Computed values

| Crystal | System | Theory | Smallest bond length between O of the adsorbate and Rh of the surface [Å] | d(O–C) in the adsorbate [Å] | d(C–H) in the adsorbate [Å] |
|---|---|---|---|---|---|
| HCOO adsorbed on Rh(111) precovered with 3.0 PF3 per nm² | 1.01 nm² cell | rev-vdW-DF2 | 2.09 | 1.27 | 1.11 |